Computed values

Within PBEsol, Hf<sub>0.5</sub>Zr<sub>0.5</sub>O<sub>2</sub> in the polar orthorhombic Pca2_1 structure with Se substituted on 1.56% of the anion sites (stress-free, one quasi-random Hf16Zr16O63Se cell) (remark: not checked against measurements) is found to have a Hill bulk modulus of 209 GPa and a Hill shear modulus of 102 GPa.
Within RPBE//rev-vdW-DF2, chlorine loss from adsorbed Si<sub>2</sub>Cl<sub>6</sub> (Si<sub>2</sub>Cl<sub>6</sub>* → SiCl<sub>2</sub>SiCl<sub>3</sub>* + Cl*) on the Mo/Si-terminated (110) slab of tetragonal MoSi<sub>2</sub> (remark: the barrier may be too low, as DFT didn't follow the whole path; it probably has a faster way to split) is found to have an activation barrier from the adsorbed reactant of 0.06 eV and an energy of the transition state relative to the gas-phase reactant of -0.01 eV.
solid Tm(C17H29)2(BH4) (C17H29 has SMILES CC(C)(C)c1cc(C(C)(C)C)[c-](C(C)(C)C)c1) (molecular crystal, space group C2/c, 2 formula units per primitive cell) was studied in rev-vdW-DF2 (remark: this method missed its lab check on differences between like compounds; this functional's sublimation energies depend on the pseudopotentials), where its static sublimation energy (no vibrations) equals 165.8 kJ/mol, its sublimation enthalpy at 298 K (estimated as the static energy minus 2RT) equals 160.9 kJ/mol, its energy to separate the crystal into unrelaxed molecules equals 173.3 kJ/mol and its energy change of a free molecule on relaxing from its shape in the crystal equals -7.5 kJ/mol.
The reaction H2S(g) → SH* + H* (dissociative adsorption; SH goes to the In atom and H to the As atom) at two bonded surface atoms (bare In and bare As) on clean InAs(110) surface (1.57 nm² cell) was studied in RPBE//r2SCAN+rVV10 (remark: not checked against measurements), where its adsorption energy before reaction (negative if bound) equals -0.25 eV and its reaction energy (from the separated reactants to the product) equals -0.29 eV.
Within r2SCAN-D4/SMD//B3LYP-D4 with no outer waters, the aqueous conversion of [Fe(C2H5O7P2)(H2O)4]⁻ (octahedral, quintet, ligand bound by 2 phosphoryl O, protonated at alcohol O and phosphoryl O) to [Fe(C2H5O7P2)(H2O)5]⁻ (octahedral, quintet, ligand bound by 1 phosphoryl O, protonated at alcohol O and phosphoryl O) (balanced by liquid water; ligand, in any protonation state: 1-hydroxyethane-1,1-diphosphonate) (remark: not checked against measurements) is found to have a standard Gibbs energy change at 25 °C of 9.9 kJ/mol.
Within binary-encounter-Bethe (BEB) theory on Hartree-Fock orbitals with an ωB97M-V threshold, gaseous Pt(vtms)(CO)2 (name: dicarbonyl(vinyltrimethylsilane)platinum) (remark: not checked against measurements) is found to have an electron-impact ionization rate coefficient (Maxwellian electrons, kT = 2 eV) of 5.8e-16 m³/s, an electron-impact ionization rate coefficient (Maxwellian electrons, kT = 3 eV) of 4.7e-15 m³/s, an electron-impact ionization rate coefficient (Maxwellian electrons, kT = 5 eV) of 3.2e-14 m³/s and an electron-impact ionization rate coefficient (Maxwellian electrons, kT = 10 eV) of 1.7e-13 m³/s.
Within harmonic transition-state theory on rev-vdW-DF2, surface dissociation of IrO(cod)* into IrO* and cod* on Ir(100) (cod: 1,5-cyclooctadiene) (remark: this method missed its lab check on barriers; further bonds break past the saddle) is found to have a log10 of the forward rate constant in s⁻¹ (200 °C) of -11.5, a log10 of the forward rate constant in s⁻¹ (300 °C) of -7.0, a log10 of the forward rate constant in s⁻¹ (400 °C) of -3.8 and a log10 of the backward rate constant in s⁻¹ (300 °C, per site at unit coverages) of -15.1.
Substitutional Ga on the Be site (Ga<sub>Be</sub>) in bromellite (BeO) (charge +1) was studied in r2SCAN + T-matrix (remark: not checked against measurements; the defect's scattering is probably a little low; a charged defect's resonance can depend on the cell's size), where its lowest resonant phonon-scattering frequency (sharp or broad, from the scattering phase shifts) equals 5.2 THz.